LiSbN2 in I4_1/amd, No. 141 was studied in r2SCAN+rVV10, where its formation energy equals -0.10 eV/atom. CsLiNi12Sb2O18 in C2/m was studied in a learned potential, on slabs that it relaxed and DFT didn't, where its mean surface energy of the equilibrium shape, from slabs that a learned potential relaxed and DFT didn't equals 0.76 J/m², its share of the equilibrium shape on its main form of face, from slabs that a learned potential relaxed and DFT didn't equals 56 %, its flatness of the equilibrium shape, from slabs that a learned potential relaxed and DFT didn't equals 2.92, its elongation of the equilibrium shape, from slabs that a learned potential relaxed and DFT didn't equals 1.03 and its sphericity of the equilibrium shape, from slabs that a learned potential relaxed and DFT didn't equals 0.74. Within DFT-r2SCAN, Tl2Te in P63/mmc is found to have a shear modulus of 8 GPa and a Young's modulus of 21 GPa. The Cl interstitial (Cl_i) in Mg3WO6 in R-3, No. 148 was studied in r2SCAN, against HSE06's band edges, where its defect's donor level, below the conduction-band bottom equals 2.27 eV, its defect's deepest level, from the nearer band edge equals 2.27 eV and its defect's acceptor level, above the valence-band top equals 2.53 eV. triple perovskite Ba3NiNb2O9 was studied in DFT-r2SCAN, where its density equals 6.54 g/cm³, its energy above competing phases equals -42 meV/atom and its cohesive energy equals 6.24 eV/atom. Experimentally, Ba3NiNb2O9 (P-3m1) has a density of 6.554 g/cm³ (1:2 ordered hexagonal perovskite, theoretical density from lattice parameters). Within DFT-r2SCAN, the (114) face of ordered Mg0.75Cd0.25Te in P-4m2, No. 115 is found to have a surface energy of 0.36 J/m2. RbScTe2 in R-3m, No. 166 was studied in r2SCAN+rVV10, where its density equals 4.76 g/cm³ and its cohesive energy equals 3.99 eV/atom. TiTaVCo3Ge2Bi in Cm, No. 8 was studied in DFT-r2SCAN, where its density equals 9.60 g/cm³, its energy above competing phases equals 93 meV/atom and its cohesive energy equals 4.92 eV/atom. Fe2Pd in Fd-3m, No. 227 was studied in DFT-r2SCAN, where its magnetic moment equals 1.99 μB/atom. Hf4CdB6Bi in P3m1, No. 156 was studied in DFT-PBEsol, where its bulk modulus equals 126 GPa. Within DFT-r2SCAN, the (100) face of La8Sc3Al4HfO24 in P4/m, No. 83 is found to have a surface energy of 1.35 J/m2. Within DFT-r2SCAN, Ti4SiSb2 in I4/mcm, No. 140 is found to have a bulk modulus of 92 GPa. KBaCuSnSe4 in I222, No. 23 was studied in DFT-HSE06, where its theoretical least direct gap equals 2.05 eV and its theoretical band gap with spin-orbit coupling equals 1.88 eV. Within r2SCAN+U, Ti24Nb2O53 in C2 is found to have a magnetic moment of 0.00 μB/atom. Within r2SCAN+rVV10, Be2AlSbTe2 in Cmc21 is found to have a density of 4.76 g/cm³, an energy above competing phases of 50 meV/atom and a cohesive energy of 3.56 eV/atom. Within DFT-r2SCAN, the (010) surface of Cu2FeS3 in Pnma (slab: large) is found to have an adsorption energy of COOH by r2SCAN of -0.62 eV, an adsorption energy of HCOO by r2SCAN of -0.20 eV and an adsorption energy of COOH less that of HCOO by r2SCAN of -0.42 eV. Within DFT-r2SCAN, H2Si4C4O in R-3m, No. 166 is found to have a density of 2.67 g/cm³, an energy above competing phases of 39 meV/atom and a cohesive energy of 5.77 eV/atom. Within r2SCAN+U+rVV10, the (010) face of Ba4Cu3O6(O2) in Cmcm, No. 63 is found to have a surface energy of 0.52 J/m2. Nb2O5 in Pnma was studied in DFT-r2SCAN, where its formation energy equals -2.80 eV/atom. In experiments on Nb2O5 (monoclinic), the formation enthalpy is -1897 kJ/mol, or -2.809 eV/atom (298 K). The (01-2) face of NiPtO3 in P-1, No. 2 (on: cation) was studied in r2SCAN+U (remark: with the H2O split), where its adsorption energy of H2O on a metal or metalloid ion equals -2.34 eV. Within DFT-r2SCAN, YInS2 in R-3m is found to have a volume of 25.8 Å³/atom. Within r2SCAN+rVV10, La4ZnTe3 in Pm-3m, No. 221 is found to have a shear modulus of 29 GPa and a Young's modulus of 74 GPa. Within DFT-r2SCAN, Mo2OsB2 in P4/mbm, No. 127 is found to have a formation energy of -0.26 eV/atom. B2S3 in P-62c, No. 190 was studied in optB86b-vdW, where its theoretical band gap equals 2.32 eV. As measured, B2S3 (phase not stated) has a band gap of 3.7 eV.